Computed values

Calculations on CoCu$_4$In (F$\bar{4}$3m, cubic) (under biaxial strain of +0.8% in the (001) plane) with PBEsol yield a volume of 12.9 Å^3/atom.
Calculations on CrMnSb2O8 (Cmmm) with PET-OMat-S (machine-learned potential) yield a volume of 11.5 Å^3/atom.
With PBEsol, we obtain for Cu$_2$Ge$_4$La$_3$ (C2/m, monoclinic) (+2.4% [100] uniaxial strain) a volume of 22.0 Å^3/atom.
With r2SCAN, we obtain for CdMg$_2$Se$_4$TeZn$_2$ (Cm, monoclinic) (R3m-ordered, unlike-pair fraction 20%) a volume of 26.6 Å^3/atom.